DFT results

Within HSE06 on r2SCAN geometries, an In atom (bonded to 6 O; to 5 O without the defect; 2.59 Å from the defect) at interstitial H (charge -1; as a hydroxyl; nearest metals In at 2.6 Å, In at 2.6 Å, Ga at 2.7 Å, Zn at 2.8 Å and In at 3.1 Å) in amorphous In-Ga-Zn oxide (In:Ga:Zn = 3:1:2) (remark: such values missed their lab check, which had only other elements; a learned potential made the glass; it may ionize in a larger cell; metals trap two of the electrons, and in HSE06 such forms are almost never as stable as charge +1) is found to have a C_Q (e²qQ/h) of ¹¹⁵In of 135 MHz. Within r²SCAN, an In atom (bonded to 6 O at 2.10 to 2.24 Å) in InGaZnO4 in the amorphous phase (defect-free, melt-quenched sample 3) (remark: such values missed their lab check, which had only other elements; a learned potential made the glass) is found to have a C_Q (e²qQ/h) of ¹¹⁵In of -143 MHz and a ηQ of 0.14. Within HSE06 on r2SCAN geometries, an In atom (with a share of the trapped electrons; neighbours O at 2.14, 2.15 and 2.26 Å; nearest metal Zn at 2.53 Å; 2.33 Å from the defect) at an O vacancy holding one H (charge -1; as H on metal; the missing O was bonded to 1 In, 1 Ga and 2 Zn; nearest metals Zn at 2.1 Å, In at 2.3 Å, Zn at 2.3 Å, Ga at 2.5 Å and Ga at 3.4 Å) in amorphous In-Ga-Zn oxide (In:Ga:Zn = 1:1:2) (remark: such values missed their lab check, which had only other elements; a learned potential made the glass; metals trap two of the electrons, and in HSE06 such forms are almost never as stable as charge +1; includes a lasting rearrangement of the glass) is found to have a C_Q (e²qQ/h) of ¹¹⁵In of -339 MHz and a ηQ of 0.41. Within HSE06 on r2SCAN geometries, an In atom (bonded to 6 O; 3.98 Å from the defect) at an O vacancy holding one H (charge -1; as H on metal; the missing O was bonded to 2 Ga and 1 Zn; nearest metals Ga at 1.7 Å, Ga at 1.9 Å, Zn at 2.4 Å, Ga at 2.6 Å and Ga at 3.7 Å) in amorphous InGaZnO_x (In/Ga/Zn molar ratio 2/1/1) (remark: such values missed their lab check, which had only other elements; a learned potential made the glass; the structure isn't a minimum in HSE06; metals trap two of the electrons, and in HSE06 such forms are almost never as stable as charge +1) is found to have a C_Q (e²qQ/h) of ¹¹⁵In of -135 MHz. Within HSE06 on r2SCAN geometries, an In atom (bonded to 6 O; 3.81 Å from the defect) at an O vacancy holding one H (charge +1; as H on metal; the missing O was bonded to 3 In; nearest metals In at 2.2 Å, In at 2.2 Å, In at 2.3 Å, In at 3.8 Å and In at 3.8 Å) in In2O3 in the amorphous phase (remark: such values missed their lab check, which had only other elements; a learned potential made the glass) is found to have a C_Q (e²qQ/h) of ¹¹⁵In of 175 MHz. An In atom (bonded to 5 O; to 6 O without the defect; 2.33 Å from the defect) at an O vacancy (charge 0; the missing O was bonded to 3 In; nearest metals In at 2.0 Å, In at 2.1 Å, In at 2.3 Å, In at 2.9 Å and Zn at 3.2 Å) in amorphous InGaZnO_x (In/Ga/Zn molar ratio 10/1/1) was studied in r²SCAN (remark: such values missed their lab check, which had only other elements; a learned potential made the glass; it may ionize in a larger cell), where its C_Q (e²qQ/h) of ¹¹⁵In equals -223 MHz and its ηQ equals 0.55. An In atom (bonded to 5 O; 2.69 Å from the defect) at an O vacancy (charge 0; the missing O was bonded to 1 In and 2 Ga; nearest metals Ga at 1.5 Å, Ga at 1.6 Å, In at 2.7 Å, Zn at 3.3 Å and In at 3.5 Å) in amorphous InGaZnO_x (In/Ga/Zn molar ratio 1/3/2) was studied in r²SCAN (remark: such values missed their lab check, which had only other elements; a learned potential made the glass), where its C_Q (e²qQ/h) of ¹¹⁵In equals 432 MHz and its ηQ equals 0.27. Within HSE06 on r2SCAN geometries, an In atom (bonded to 7 O; to 6 O without the defect; 3.52 Å from the defect) at interstitial H (charge -1; as H on metal; nearest metals Zn at 1.6 Å, Zn at 1.7 Å, In at 2.6 Å, In at 2.7 Å and In at 3.5 Å) in amorphous In-Ga-Zn oxide (In:Ga:Zn = 3:1:1) (remark: such values missed their lab check, which had only other elements; a learned potential made the glass; usually not the lowest form at this charge; includes a lasting rearrangement of the glass) is found to have a C_Q (e²qQ/h) of ¹¹⁵In of -219 MHz. Within LAK on r2SCAN geometries, an In atom (neighbours O at 2.08, 2.13, 2.19, 2.26, 2.28 and 2.29 Å; nearest metal Ga at 3.00 Å; 3.1 Å from the defect) at interstitial H (charge +1; as a hydroxyl; nearest metals Ga at 2.3 Å, Ga at 2.3 Å, Zn at 2.7 Å, In at 2.8 Å and Zn at 3.0 Å) in amorphous InGaZnO_x (In/Ga/Zn molar ratio 2/1/2) (remark: such values missed their lab check, which had only other elements; a learned potential made the glass) is found to have a C_Q (e²qQ/h) of ¹¹⁵In of 177 MHz and a ηQ of 0.56. Within r²SCAN, an In atom (bonded to 6 O at 2.15 to 2.33 Å) in amorphous indium-gallium oxide (3:1 In:Ga) (defect-free, melt-quenched sample 1) (remark: such values missed their lab check, which had only other elements; a learned potential made the glass) is found to have a C_Q (e²qQ/h) of ¹¹⁵In of 153 MHz and a ηQ of 0.29. Within r²SCAN, an In atom (bonded to 6 O at 2.06 to 2.36 Å) in amorphous InGaZnO_x (In/Ga/Zn molar ratio 4/1/1) (defect-free, melt-quenched sample 3) (remark: such values missed their lab check, which had only other elements; a learned potential made the glass) is found to have a C_Q (e²qQ/h) of ¹¹⁵In of -169 MHz and a ηQ of 0.37. An In atom (bonded to 5 O at 2.06 to 2.31 Å) in amorphous In-Ga-Zn oxide (In:Ga:Zn = 5:1:3) (defect-free, quenched sample 3) was studied in HSE06 on r2SCAN geometries (remark: such values missed their lab check, which had only other elements; a learned potential made the glass), where its C_Q (e²qQ/h) of ¹¹⁵In equals 343 MHz.